compound & space group & case & theory & result \\
\hline
Bi$_{6}$LaY$_{5}$ & C2/m, no. 12 & - & DFT (r2SCAN) & volume 32.5 Å³ per atom \\
Hf$_{2}$Mn & I4/mmm, no. 139 & - & DFT-PBEsol & volume 17.2 Å³ per atom \\
C$_{2}$Ge$_{3}$Sn & P3m1, no. 156 & - & PET-OMat-S (machine-learned potential) & volume 17.4 Å³ per atom \\
Cd$_{2}$SSe$_{2}$TeZn$_{2}$ & Amm2, no. 38 & - & PET-OMat-S (machine-learned potential) & formation energy -0.59 eV per atom \\
MoS$_{6}$Se$_{2}$Sn$_{3}$ & C2/m, no. 12 & at 3 GPa & DFT-PBEsol & density of states within about 0.4 eV of the Fermi level 0.489 states/eV per atom \\
Mg$_{6}$S$_{2}$SeTe$_{3}$ & P31m, no. 157 & -0.5% biaxial strain in the (0001) plane & DFT (r2SCAN) & volume 28.2 Å³ per atom \\
fcc Ar & - & -0.8% biaxial strain in the (111) plane & HSE06+D3 & volume 42.1 Å³ per atom \\
AlHfPdPt & F-43m, no. 216 & - & DFT (LDA) & calculated band gap 0.00 eV \\